{"formula": "OH-terminated α-cristobalite SiO2(101) bearing 4.9 single Si–OH groups per square nanometer", "case": "Sb atom (in C5H14OSbSeSi; bonded to O and Se, and to O of the surface) of the adsorbed product of the step O-Sb(OEt)2* + Se(SiMe3)2 → O-Sb(OEt)(Se(SiMe3))* + SiMe3(OEt) (earlier: Sb(OEt)3 binds at O-H and loses OEt as EtOH), coverage 0.61 per nm²", "xc": "r2SCAN on r2SCAN+rVV10 geometries", "remark": "the product may have lower forms; less sure, as electrons probably drifted into a level that the hole pulls down", "net Bader charge of the core-ionized antimony atom, core-hole charge included [e]": 1.83, "adsorbate Bader electron gain in the core-hole state (overstates charge transfer)": 0.21}